Simulation summary

Formula & System & Method & Remark & Result \\
\hline
Al-terminated L12 Al3Sc(100) under a thin melt-quenched Al2O3 layer & layer with 49 atoms nm⁻², mean of 2 structures, cell cross-section 134 Å² & PBEsol + Boltzmann transport & the same calculation in r2SCAN missed its lab check on pure metals; a learned potential made the layer & diffuse scattering fraction 1 - p (0 for specular scattering) 0.799; excess resistivity × film thickness per surface, thick-film limit 21.26 μΩ cm nm \\
gas-phase DI channel e⁻ + ZrFCl → 2e⁻ + ZrF⁺ + Cl & - & PBE0-D3(BJ)//ωB97X-D3(BJ) & not checked against measurements & E$_{th}$ (thermochemical, 0 K) 11.94 eV \\
SiF3N(CH3)2 adsorbed on Si-terminated C54-TiSi2(111) & - & detailed balance with unit sticking on r2SCAN+rVV10//rev-vdW-DF2 & the same calculation in rev-vdW-DF2 missed its lab check on binding energies & log10(k$_d$/s⁻¹) for desorption at 200 °C 11.8; log10(k$_d$/s⁻¹) for desorption at 300 °C 12.6; log10(k$_d$/s⁻¹) for desorption at 400 °C 13.2 \\
aqueous cleavage of the Si-O bond of Si(SiH3)3-OH (a cluster model of silicon) by HF2⁻ & extra explicit waters: 3, etchant: 1 M, mechanism: associative & ωB97M-V/SMD//B3LYP-D4 & this method missed its lab check & in vacuo electronic energy contribution to the free energy of activation at 25 °C -92.7 kJ/mol; continuum solvation component of the Gibbs free energy barrier at 25 °C 79.4 kJ/mol; contribution of the zero-point energy change to the free energy of activation at 25 °C 9.9 kJ/mol; thermal enthalpy contribution to the Gibbs free energy of activation at 25 °C -1.6 kJ/mol; activation entropy term −TΔS‡ at 25 °C 57.9 kJ/mol \\
MoCl$_5$ adsorbed on amorphous SiO$_2$ with 2.1 OSiMe3 and 2.1 OH per nm² & molecular adsorption, coverage 0.69 nm⁻² & r2SCAN+rVV10 & not checked against measurements; distant slab atoms move, so it may depend on the cell's size; one small patch, and a learned potential made the glass; the surface is metastable, as it has a lower form & adsorption energy (negative if bound) -0.88 eV \\
electron-induced heterolytic cleavage CF$_2$CFCF$_2$ → CF$_2$CFCF⁺ + F⁻ in the gas phase & parent molecule: pentafluoroallyl radical & r2SCAN-D4//ωB97X-D3(BJ) & not checked against measurements & E$_{th}$ (thermochemical, 0 K) 10.01 eV \\
aqueous-phase reaction of HF with SiH$_2$(NH$_2$)–NHSiH$_3$ (hydrogen-rich nitride or polysilazane cluster model) that breaks the Si–N bond & extra explicit waters: 3, etchant: 1 M, mechanism: associative & LC-ωPBE-D3(BJ)/SMD//B3LYP-D4 & this method missed its lab check; in ωB97M-V/SMD it lies below a neighboring minimum, so is no barrier from that side & ΔG(TS3, Si–N cleavage) vs. separated reactants at 25 °C -45.9 kJ/mol \\
polar Pca2₁ phase of ZrO$_2$ with 6.25 cat.% Gd and compensating vacancies on 1.56% of O sites & (001) film, 0% biaxial strain, Zr$_{30}$Gd$_2$O$_{63}$ SQS cell, single domain, axis 1 = long axis, axis 3 ∥ P (fluorite reference) & LDA & not checked against measurements & piezoelectric charge constant d$_{33}$,f of a clamped film, perpendicular to the film plane -3.51 pm/V \\